{"formula": "GeSiS₃", "sg": "P2₁/c, No. 14", "case": "2D form, 2 monolayers", "xc": "HISS", "computed minimum vertical band gap [eV]": 3.375}
{"formula": "MgInAlTe₄", "sg": "I4̄, No. 82", "case": "substitutional hafnium on the indium site (Hf_In), sublattice concentration 1/5", "xc": "MS1", "remark": "doubtful: it includes the strain energy of another functional's geometry", "ΔE_sub [eV]": 0.58}
{"formula": "TaRuCoGa", "sg": "F-43m", "xc": "r²SCAN", "mean atomic volume [Å³/atom]": 13.9}
{"formula": "KLaSiSe₄", "sg": "P2₁, No. 4", "case": "neutral selenium monovacancy (V_Se) (site 1 of 4), 28-atom host supercell, chemical potentials taken from the elemental phases", "xc": "r²SCAN", "formation enthalpy [eV]": 2.43}
{"formula": "CdSnO₂", "sg": "Pmm2, No. 25", "case": "neutral cadmium monovacancy (V_Cd) (site 1 of 2), 24-atom host supercell, chemical potentials taken from the elemental phases", "xc": "HSE06+D3(BJ)", "remark": "doubtful: it includes the strain energy of another functional's geometry", "formation enthalpy [eV]": 2.74}
{"formula": "Cd2ZnS3", "sg": "Pmn21", "case": "(010) surface, 12.1 Å film", "xc": "r²SCAN", "computed minimum vertical band gap [eV]": 2.088}
{"formula": "PdAgO₃", "sg": "Cmmm, No. 65", "case": "substitutional nitrogen on the oxygen site (N_O) (3-fold site), sublattice concentration 1/18", "xc": "GGA-PBEsol", "ΔE_sub [eV]": 2.45}
{"formula": "magnesium metasilicate post-perovskite (110)", "case": "10.3 Å slab", "xc": "HSE", "surface energy γ [J/m2]": 1.46}
{"formula": "Ca₂LaZn₂Ga₂ (112̄0)", "sg": "R3̄m, No. 166", "case": "8.8 Å slab", "xc": "HSE", "remark": "doubtful: it includes the strain energy of another functional's geometry", "surface energy γ [J/m2]": 0.99}
{"formula": "TiTa₂V₃C₃", "sg": "P3m1, No. 156", "case": "substitutional tungsten on the vanadium site (W_V) (site 1 of 3), sublattice concentration 1/12", "xc": "GGA-PBEsol", "ΔE_sub [eV]": 0.28}
{"formula": "Sn5Ge9", "sg": "Imm2", "xc": "HSE", "mean density of states in a window of roughly ±0.4 eV centred on E_F [states/eV per atom]": 0.048}
{"formula": "hexagonal tungsten disilicide", "sg": "P6₂22, No. 180", "case": "substitutional ruthenium on the tungsten site (Ru_W), sublattice concentration 1/9", "xc": "SOGGA", "computed gap between the highest occupied and lowest unoccupied levels [eV]": 0.000}
{"formula": "Sn₂Ge₆S₄Te₃Se", "sg": "Cm, No. 8", "xc": "PET-OMat-S (machine-learned potential)", "E_form [eV per atom]": -0.20}
{"formula": "SbS", "sg": "P3̄m1, No. 164", "case": "neutral antimony monovacancy (V_Sb) (site 1 of 3), 36-atom supercell, Sb-rich conditions", "xc": "rev-vdW-DF2", "formation enthalpy [eV]": 1.18}
{"formula": "InSbS", "sg": "C2/m, No. 12", "xc": "r²SCAN+D3(BJ)-ATM", "computed max. energy gap near E_F [eV]": 1.216, "computed gap between the highest occupied and lowest unoccupied levels [eV]": 1.216}
{"formula": "cubic perovskite strontium ferrate(IV)", "sg": "Pm3̄m, No. 221", "case": "substitutional copper on the iron site (Cu_Fe), sublattice concentration 1/8", "xc": "GGA-PBEsol", "remark": "doubtful", "electron spin polarization in an energy window around E_F [%]": -22.11}
{"formula": "VNbO₄ (001)", "sg": "C2/m, No. 12", "case": "12.5 Å slab", "xc": "r²SCAN", "surface energy γ [J/m2]": 0.85}
{"formula": "TiTaWAl (110)", "sg": "F4̄3m, No. 216", "case": "4.5 Å slab", "xc": "r²SCAN", "surface energy γ [J/m2]": 2.45}
{"formula": "Cu₈In (100)", "sg": "I4/mmm, No. 139", "case": "3.9 Å slab", "xc": "r²SCAN+D3(BJ)", "surface energy γ [J/m2]": 2.12}
{"formula": "Au8Ag", "sg": "I4/mmm", "case": "(110) surface, 18.3 Å film", "xc": "r²SCAN+SOC", "remark": "doubtful", "mean density of states in a window of roughly ±0.2 eV centred on E_F [states/eV per atom]": 0.251}
{"formula": "ScPd₆PbGe", "sg": "P6̄, No. 174", "xc": "WC", "mean atomic volume [Å³/atom]": 16.3}
{"formula": "Zn3V2O8", "sg": "Cmce", "case": "C substituting for Zn (site 2 of 2), 1 in 6", "xc": "GGA-PBEsol", "unit cell dimension a [Å]": 5.936, "lattice parameter b [Å]": 11.79, "cell parameter along the c axis [Å]": 8.310, "average nearest-neighbor distance at the 6-coordinate dopant site [Å]": 2.193, "ΔV_atom/V_atom [%]": 1.305}
{"formula": "Ru₂Co₅Cu₅", "sg": "P3m1, No. 156", "case": "substitutional gold on the cobalt site (Au_Co) (site 5 of 5), 20% Au-doped", "xc": "r²SCAN+rVV10", "mean density of states in a window of roughly ±0.4 eV centred on E_F [states/eV per atom]": 0.667, "electron spin polarization in an energy window around E_F [%]": -10.15, "net magnetic moment of the simulation cell (spin only) [μ_B]": 8.419, "largest atomic spin magnetic moment [μ_B]": 1.988}
{"formula": "NiAs-type AlAs", "sg": "P63/mmc", "case": "Na substituting for Al, 6.25% Na", "xc": "r²SCAN", "mean density of states in a window of roughly ±0.4 eV centred on E_F [states/eV per atom]": 0.311}
{"formula": "CuAlGe", "sg": "F4̄3m, No. 216", "xc": "r²SCAN", "mean density of states in a window of roughly ±0.4 eV centred on E_F [states/eV per atom]": 0.228}
{"formula": "La2Pd4InSi3", "sg": "P-4m2", "case": "neutral La vacancy, 30-atom cell", "xc": "HSE", "mean density of states in a window of roughly ±0.4 eV centred on E_F [states/eV per atom]": 0.431}
{"formula": "T′-La438", "case": "substitutional ruthenium on the nickel site (Ru_Ni) (site 1 of 2), sublattice concentration 1/6", "xc": "GGA-PBEsol", "mean density of states in a window of roughly ±0.4 eV centred on E_F [states/eV per atom]": 0.361, "electron spin polarization in an energy window around E_F [%]": -49.76, "net magnetic moment of the simulation cell (spin only) [μ_B]": 3.993, "largest atomic spin magnetic moment [μ_B]": 1.070}
{"formula": "Hf₃Rh₂In₃", "sg": "P31m, No. 157", "case": "neutral antisite rhodium on the hafnium sublattice (Rh_Hf), 48-atom supercell", "xc": "GGA-PBEsol", "mean density of states in a window of roughly ±0.4 eV centred on E_F [states/eV per atom]": 0.476}
{"formula": "Hf₂Cr₃Ir", "sg": "P6₃/mmc, No. 194", "case": "neutral iridium monovacancy (V_Ir), 36-atom supercell", "xc": "GGA-PBEsol", "mean density of states in a window of roughly ±0.4 eV centred on E_F [states/eV per atom]": 0.995}
{"formula": "GaAl₂Te₃", "sg": "C2/m, No. 12", "case": "substitutional silicon on the aluminum site (Si_Al) (next to 1 Al and 3 Te), sublattice concentration 1/12", "xc": "rVV10", "remark": "doubtful", "ΔE_sub [eV]": 1.64}
{"formula": "Mg2PtPd3", "sg": "Cmmm", "xc": "r²SCAN", "E_form [eV per atom]": -0.60}
{"formula": "InSnGaTe3", "sg": "Fmm2", "xc": "HSE", "computed band gap [eV]": 0.00}